Au (space group Fm-3m), Mo on Au's site next to a vacancy of Au, in the lowest form on its migration path by DFT (r2SCAN) (remark: the same calculation in PBEsol missed its lab check) => lowest principal value of the force dipole tensor (positive when it dilates the crystal) -7.6 eV, middle principal value of the elastic dipole tensor P_ij (positive = expands the crystal) -7.2 eV, P_1 (elastic dipole principal values ordered P_1 ≥ P_2 ≥ P_3, positive for dilatation of the crystal) -7.2 eV